DFT results

The reaction [C4H10O3P]* + Ru(tmm)(CO)3 → [C4H10O3P]Ru(tmm)(CO)2* + CO (Ru(tmm)(CO)3 = tricarbonyl(trimethylenemethane)ruthenium) at a full inhibitor layer of butylphosphonic acid (bound by BuPO3H2 + OH* → PC4H10O3* + H2O; 3.4 per nm²), less one molecule per cell, on a-MoO3 surface (4.1 OH nm⁻²) representing the native oxide of molybdenum (1.46 nm² supercell) was studied in r²SCAN+rVV10 (remark: not checked against measurements; a structure isn't fully relaxed; from a constrained structure, not a true saddle; its electronic state is in doubt; may be too low, as electrons probably enter the slab's coarsely sampled conduction band; one patch of a glass that a learned potential made; the reference layer relaxed to a lower form), where its transition-state energy (relative to the separated reactants) equals 1.22 eV and its activation barrier (from the adsorbed state) equals 1.83 eV. The reaction Mo(CO)6 → Mo(CO)5* + CO* at a full inhibitor layer of 3-hexyne (bound by hexyne → C6H9* + ½ H2; 3.3 per nm²) on clean Mo(110) surface (1.54 nm² supercell) was studied in rev-vdW-DF2//r²SCAN+rVV10 (remark: not checked against measurements; an unconfirmed saddle), where its transition-state energy (relative to the separated reactants) equals 1.64 eV, its activation barrier (from the adsorbed state) equals 2.02 eV and its shift of the transition-state energy by the inhibitor (inhibited less uninhibited surface, each at its best site) equals 6.26 eV. Within rev-vdW-DF2//r²SCAN+rVV10, the reaction HfCpCl3 → Hf(C5H5)Cl2* + Cl* (HfCpCl3 = trichloro(cyclopentadienyl)hafnium) on disordered RuO2 layer on Ru(0001), with 3.8 OH per nm² (a model of ruthenium's native oxide) (1.57 nm² cell) (remark: r2SCAN+rVV10 missed its lab check on barriers; an unconfirmed saddle; its electronic state is in doubt; one patch of a glass that a learned potential made) is found to have a transition-state energy (relative to the separated reactants) of -1.16 eV. The reaction Hf(NMe2)4 → HfC8H24N4(H)* (in which the surface's O-H bond parts, with what it took from the surface in brackets; Hf(NMe2)4 = tetrakis(dimethylamido)hafnium) at a full inhibitor layer of pinacolborane (bound by HBpin + H* → BC6H12O2* + H2; 3.3 per nm²) on OH-terminated amorphous HfO2 (6.7 OH nm⁻²) (1.19 nm² supercell) was studied in rev-vdW-DF2//r²SCAN+rVV10 (remark: not checked against measurements; a higher saddle may lie on the way; one patch of a glass that a learned potential made), where its transition-state energy (relative to the separated reactants) equals 2.90 eV and its activation barrier (from the adsorbed state) equals 3.50 eV. The reaction AlH3(NMe3) → AlH2(NMe3)* + H* (AlH3(NMe3) = trihydrido(trimethylamine)aluminium) at a full inhibitor layer of butanethiol (bound by BuSH → C4H9S* + ½ H2; 5.7 per nm²) on clean Ru(0001) surface (1.57 nm² supercell) was studied in rev-vdW-DF2//r²SCAN+rVV10 (remark: not checked against measurements; from a constrained structure, not a true saddle; other bonds change too; the inhibitors move aside, over an unknown barrier; the top may be a constrained point on the way into the layer), where its transition-state energy (relative to the separated reactants) equals 2.23 eV and its shift of the transition-state energy by the inhibitor (inhibited less uninhibited surface, each at its best site) equals 6.21 eV. The reaction [C8H18O3P]H* + MoCl5 → [C8H18O3P]MoCl4* + HCl at a full inhibitor layer of octylphosphonic acid (bound by OctPO3H2 → PC8H18O3* + ½ H2; 5.4 per nm²) on bare W(110) (1.48 nm² cell) was studied in rev-vdW-DF2//r²SCAN+rVV10 (remark: not checked against measurements; from a constrained structure, not a true saddle), where its transition-state energy (relative to the separated reactants) equals 2.25 eV. Within HSE06-D3(BJ)//r²SCAN+rVV10, the reaction O-H* + HfCl4 → O-HfCl3* + HCl at a full inhibitor layer of phenylphosphonic acid (bound by PhPO3H2 + OH* → PC6H6O3* + H2O; 3.4 per nm²), less one molecule per cell, on OH-terminated amorphous SiO2 (4.1 OH nm⁻²) (1.45 nm² supercell) (remark: not checked against measurements; one patch of a glass that a learned potential made; the slab has a lower form) is found to have a transition-state energy (relative to the separated reactants) of -0.34 eV, an activation barrier (from the adsorbed state) of 1.68 eV, a shift of the transition-state energy by the inhibitor (inhibited less uninhibited surface, each at its best site) of 0.40 eV, a reaction energy (from the separated reactants to the adsorbed products) of -0.39 eV and a reaction energy (from the separated reactants to the separated products) of -0.68 eV. Within rev-vdW-DF2//r²SCAN+rVV10, the reaction ZnEt2 → ZnEt* + Et* (ZnEt2 = diethylzinc) at a full inhibitor layer of butanethiol (bound by BuSH → C4H9S* + ½ H2; 5.6 per nm²), less one molecule per cell, on TiN(100) (clean surface) (1.78 nm² supercell) (remark: not checked against measurements; other bonds change too; the inhibitors move aside, over an unknown barrier; the reference layer relaxed to a lower form; the top may be a constrained point on the way into the layer) is found to have a transition-state energy (relative to the separated reactants) of 0.72 eV and a shift of the transition-state energy by the inhibitor (inhibited less uninhibited surface, each at its best site) of 0.44 eV. Within optB88-vdW//r²SCAN+rVV10, the reaction [C5H14NSi]* + Ru(tmm)(CO)3 → [C5H14NSi]Ru(tmm)(CO)2* + CO (Ru(tmm)(CO)3 = tricarbonyl(trimethylenemethane)ruthenium) at a full inhibitor layer of (dimethylamino)trimethylsilane (bound by SiMe3(NMe2) → SiC5H14N* + H*; 2.7 per nm²) on clean CoSi2(111) surface with Si-Co-Si trilayer termination (1.10 nm² supercell) (remark: not checked against measurements; from a constrained structure, not a true saddle) is found to have a transition-state energy (relative to the separated reactants) of 2.79 eV and an activation barrier (from the adsorbed state) of 3.45 eV. Within ωB97M-V//r²SCAN+rVV10, the reaction N-H* + Hf(NMe2)4 → N-Hf(NMe2)3* + HNMe2 (Hf(NMe2)4 = tetrakis(dimethylamido)hafnium) at a full inhibitor layer of (dimethylamino)trimethylsilane (bound by SiMe3(NMe2) + H* → SiC3H9* + C2H7N; 2.5 per nm²) on a-Si2N2O surface with 1.7 NH2 nm⁻², 3.4 OH nm⁻² and 3.4 NH nm⁻² (1.18 nm² supercell) (remark: not checked against measurements; its edge-sharing tetrahedra may be unusually reactive; one patch of a glass that a learned potential made; the slab has a lower form) is found to have a transition-state energy (relative to the separated reactants) of 1.14 eV, an activation barrier (from the adsorbed state) of 1.98 eV, a shift of the transition-state energy by the inhibitor (inhibited less uninhibited surface, each at its best site) of 2.21 eV, a reaction energy (from the separated reactants to the adsorbed products) of 0.53 eV and a reaction energy (from the separated reactants to the separated products) of 0.71 eV. The reaction Si-H* + MoCl5 → Si-MoCl4* + HCl on β-Si3N4(0001) (surface groups per nm²: 6.0 Si-H, 6.0 NH) (1.50 nm² supercell) was studied in r²SCAN+rVV10 (remark: this method missed its lab check on barriers; an approximate top, which may be no true saddle), where its transition-state energy (relative to the separated reactants) equals 0.56 eV. Within optB88-vdW//r²SCAN+rVV10, the reaction [C6H6N]* + HfCl4 → Cl* + [C6H6N]HfCl3 at a full inhibitor layer of aniline (bound by aniline + OH* → C6H6N* + H2O; 4.9 per nm²), less one molecule per cell, on hydroxylated wurtzite ZnO(0001) (5.6 bridging OH/nm²) (1.44 nm² supercell) (remark: not checked against measurements; from a constrained structure, not a true saddle; the constraint may raise the top; the polar slab has an unscreened field) is found to have a transition-state energy (relative to the separated reactants) of 0.61 eV and an activation barrier (from the adsorbed state) of 1.33 eV. Within r²SCAN+rVV10, the reaction Rh(acac)3 → Rh(acac)2* + acac* (Rh(acac)3 = tris(acetylacetonato)rhodium) on clean Cu(111) surface (1.48 nm² supercell) (remark: this method missed its lab check on barriers) is found to have a transition-state energy (relative to the separated reactants) of -0.30 eV. The reaction HfCl4 → HfCl3* + Cl* at a full inhibitor layer of aniline (bound by aniline → C6H6N* + ½ H2; 3.4 per nm²) on pristine W-terminated WC(0001) surface (0.88 nm² supercell) was studied in optB88-vdW//r²SCAN+rVV10 (remark: not checked against measurements; the inhibitors move aside, over an unknown barrier; the layer has a lower form), where its transition-state energy (relative to the separated reactants) equals 0.15 eV, its activation barrier (from the adsorbed state) equals 1.15 eV and its reaction energy (from the separated reactants to the adsorbed products) equals -1.98 eV. The reaction Mo(PhEt)2 → Mo(PhEt)* + PhEt (Mo(PhEt)2 = bis(ethylbenzene)molybdenum) on OH-terminated amorphous InGaZnO4 (6.9 OH nm⁻²) (1.16 nm² supercell) was studied in rev-vdW-DF2//r²SCAN+rVV10 (remark: r2SCAN+rVV10 missed its lab check on barriers; a lower path may exist; crowded by its periodic images; one patch of a glass that a learned potential made; the slab has a lower form), where its transition-state energy (relative to the separated reactants) equals 0.27 eV. Within r²SCAN+rVV10, the reaction Hf(NMe2)4 → C8H23HfN4* + H* (by C-H scission; Hf(NMe2)4 = tetrakis(dimethylamido)hafnium) at a full inhibitor layer of butanethiol (bound by BuSH → C4H9S* + H*; 4.4 per nm²), less one molecule per cell, on NiSi(010) (bare, space group Pnma, shortest axis b) (1.13 nm² supercell) (remark: not checked against measurements; the inhibitors move aside, over an unknown barrier; the reference layer relaxed to a lower form; the slab has a lower form) is found to have a transition-state energy (relative to the separated reactants) of 1.24 eV and a shift of the transition-state energy by the inhibitor (inhibited less uninhibited surface, each at its best site) of 3.67 eV.